Calculated properties

Within DFT-HSE06, a substitutional Si impurity at the Hf site paired with a substitutional N impurity at the O site in m-hafnium dioxide (remark: some electrons of N_O–Si_Hf(-2) may be the host's own) is found to have a total spin moment for q = -2 of 1 μ_B.
N on O's site next to interstitial Li in α-quartz SiO2 (P3221) was studied in DFT-HSE06, where its total spin moment for q = +1 equals 1 μ_B and its total spin moment for q = 0 equals 0 μ_B.